{"compound": "iron nickel phosphide (Fe3NiP2)", "space_group": "Pmm2", "method": "r2SCAN", "shear modulus G [GPa]": 96, "elastic modulus [GPa]": 246}
{"compound": "zinc tin oxide (Zn2Sn3O8)", "space_group": "C2/m", "method": "AMSET (on r2SCAN's bands)", "electron drift mobility in the photodiode [cm²/Vs]": 199.6, "photodiode hole mobility μ_h [cm²/Vs]": 4.9}